DFT results

| Crystal | Symmetry | System | Theory | Remark | Result | lab value |
|---|---|---|---|---|---|---|
| orthorhombic ScNiAl2 | No. 63 | - | r2SCAN | - | atomic volume 15.8 Å3/atom | - |
| rhombohedral Cr2Fe3Ge2 | No. 160 | - | r2SCAN | the magnetic order is undecided | site magnetic moment (max.) 3.08 Bohr magnetons; saturation magnetization 0.98 T; abs(P(E_F)) 20 % | - |
| rhombohedral Mn3O(CN2)2 | No. 160 | - | r2SCAN | - | site magnetic moment (max.) 4.11 Bohr magnetons; saturation magnetization 0.00 T; FM stabilisation energy against the most favourable competing order -135 meV per magnetic atom | - |
| orthorhombic Na2ZnS2 | No. 72 | - | r²SCANh | - | enthalpy of formation -1.20 eV atom⁻¹ | - |
| Ba2PdO2Cl2 | I4/mmm | - | HSEsol | - | enthalpy of formation -2.20 eV atom⁻¹ | - |
| orthorhombic Mn2Se2S | No. 70 | - | r2SCAN | - | magnetization M 1.60 μ_B/atom | - |
| monoclinic K2CaSnI6 | No. 11 | - | r2SCAN | - | atomic volume 54.4 Å3/atom | - |
| trigonal SrMg2Bi2 | No. 164 | - | r2SCAN | - | magnetization M 0.00 μ_B/atom | - |
| hexagonal NaPt3B2 | No. 191 | - | r2SCAN | - | magnetization M 0.00 μ_B/atom | - |
| hexagonal Sr2Ag2I | No. 187 | - | r2SCAN | - | magnetization M 0.00 μ_B/atom | - |
| Ta3NbNi2 | F222 | - | r2SCAN | - | magnetization M 0.00 μ_B/atom | - |
| tetragonal BaPb2Bi | No. 123 | - | r2SCAN | - | atomic volume 33.8 Å3/atom | - |
| orthorhombic Ca3Os2Ga2Si4 | No. 71 | - | r2SCAN | - | magnetization M 0.00 μ_B/atom | - |
| RaBaSiSeS3 | Pnma | - | r²SCAN+rVV10 | - | magnetization M 0.00 μ_B/atom | - |
| tetragonal Mn3Os | No. 123 | - | r2SCAN | - | calculated E_g 0.00 eV | - |
| BaPdGe2As | I4mm | - | r2SCAN | - | atomic volume 22.0 Å3/atom | - |
| monoclinic U2IrGe2 | No. 12 | - | r2SCAN | - | enthalpy of formation -0.60 eV atom⁻¹ | - |
| hexagonal LiScTl | No. 194 | - | r2SCAN | - | enthalpy of formation -0.33 eV atom⁻¹ | - |
| rhombohedral AgP3Se6 | No. 146 | - | optB86b-vdW | - | mass density 4.76 g/cm^3; E_compound − E_competing phases 9 meV/atom | - |
| RbAcS2 | R-3m | - | r²SCAN+rVV10 | - | mass density 4.81 g/cm^3; E_compound − E_competing phases -126 meV/atom; cohesive energy (E_coh) 4.89 eV atom⁻¹ | - |
| LiCdRe3N6 | R3 | - | r2SCAN | - | atomic volume 11.0 Å3/atom | - |
| Fe3Sn | Fm-3m | - | PBE | - | mass density 8.74 g/cm^3; E_compound − E_competing phases 92 meV/atom; cohesive energy (E_coh) 4.38 eV atom⁻¹; density of states at the Fermi level 0.85 per eV per atom | - |
| tetragonal Ta4FeP | No. 97 | - | r2SCAN | - | atomic volume 15.6 Å3/atom | - |
| hexagonal NaCaScF6 | No. 174 | - | r2SCAN | - | K_0 94 GPa | - |
| Mg(HF2)2 | P4/nbm | - | r²SCAN+rVV10 | - | enthalpy of formation -2.55 eV atom⁻¹ | - |
| CsGaF3 | Fm-3m | - | r²SCAN+rVV10 | - | magnetization M 0.00 μ_B/atom | - |
| Fe2OCl4·4H2O | P-42m | - | r²SCAN+rVV10 | - | magnetization M 0.00 μ_B/atom | - |
| hexagonal TiReGe | No. 189 | - | r2SCAN | - | atomic volume 15.0 Å3/atom | - |
| Ti2Al5Si | P-4m2 | - | r2SCAN | - | atomic volume 15.1 Å3/atom | - |
| monoclinic NaB2F7 | No. 5 | without spin polarization | PBE | - | mass density 2.03 g/cm^3; cohesive energy (E_coh) 5.07 eV atom⁻¹ | - |
| Gd4Pt3Tl4 | P-43m | - | r2SCAN | - | shear modulus G 19 GPa; Young's modulus E 53 GPa | - |
| orthorhombic stannous fluoride | - | - | vdW-DF-cx | - | enthalpy of formation -2.28 eV atom⁻¹ | SnF2 (monoclinic, C2/c): formation enthalpy -649 kJ/mol |